First-principles data

When AuPS2 [Pm] is calculated with r2SCAN+rVV10, the stiffness matrix element C11 is 132 GPa, the stiffness matrix element C12 is 4.2 GPa, the stiffness matrix element C13 is 13.3 GPa, the stiffness matrix element C22 is 144 GPa, the stiffness matrix element C23 is 9.7 GPa and the stiffness matrix element C33 is 27.0 GPa. When Zn9Au2Sr3 [Immm] is calculated with r2SCAN meta-GGA, the 5d orbital population per Au atom (occupied states) is 9.8, the occupied Au 5d band centre relative to EF is -4.83 eV, the 3d orbital population per Zn atom (occupied states) is 10 and the occupied Zn 3d band centre relative to EF is -7.45 eV.